amorphous In-Ga-Zn oxide (In:Ga:Zn = 1:1:4), O atom (bonded to 2 In, 1 Ga and 1 Zn; 2.89 Å from the defect) at an O vacancy with one H 3.6 Å away (charge -1; as H on metal; the missing O was bonded to 2 In and 2 Zn; the metals nearest to the vacant site are In at 1.8 Å, In at 2.1 Å, Zn at 2.3 Å, Zn at 2.4 Å and In at 3.5 Å)
functional: HSE06 on r2SCAN geometries
remark: such values missed their lab check; a learned potential made the glass; it may ionize in a larger cell; metals trap two of the electrons, and in HSE06 such forms are almost never as stable as charge +1
quadrupole coupling C_Q of ¹⁷O: -1.84 MHz

amorphous In-Ga oxide (In:Ga = 1:5), O atom (bonded to 3 Ga; 2.87 Å from the defect) at an O vacancy (charge +2; the missing O was bonded to 3 Ga; nearest metals Ga at 2.2 Å, Ga at 2.6 Å, Ga at 2.9 Å, Ga at 3.1 Å and Ga at 3.1 Å)
functional: HSE06 on r2SCAN geometries
remark: such values missed their lab check; a learned potential made the glass
quadrupole coupling C_Q of ¹⁷O: 5.11 MHz

amorphous In-Ga-Zn oxide (In:Ga:Zn = 3:2:1), O atom (bonded to 2 In, 1 Ga and 1 Zn; 2.77 Å from the defect) at an O vacancy with one H 2.0 Å away (charge -1; as H on metal; the missing O was bonded to 3 In and 1 Ga; the metals nearest to the vacant site are Ga at 1.8 Å, In at 1.8 Å, In at 2.2 Å, In at 2.4 Å and Ga at 3.8 Å)
functional: LAK on r2SCAN geometries
remark: such values missed their lab check; a learned potential made the glass; it may ionize in a larger cell; metals trap two of the electrons, and in HSE06 such forms are almost never as stable as charge +1
quadrupole coupling C_Q of ¹⁷O: -2.38 MHz

amorphous In-Ga oxide (In:Ga = 2:1), O atom (bonded to 3 In; 2.82 Å from the defect) at interstitial H (charge -1; as H on metal; nearest metals Ga at 1.7 Å, In at 1.9 Å, In at 2.9 Å, In at 3.2 Å and Ga at 3.6 Å)
functional: LAK on r2SCAN geometries
remark: such values missed their lab check; a learned potential made the glass; usually not the lowest form at this charge
quadrupole coupling C_Q of ¹⁷O: 5.27 MHz